compound	space group	theory	bulk modulus K [GPa]
Si3C2Ge	I-4m2	MACE-MPA-0 (machine-learned potential)	144
CdInGaSe4	I-4	PET-OMAD-S+D3(BJ) (machine-learned potential)	41
IrCu	#187	MACE-MPA-0 (machine-learned potential)	244
Mg2Cd2SSeTe2	#25	DFT-LDA	47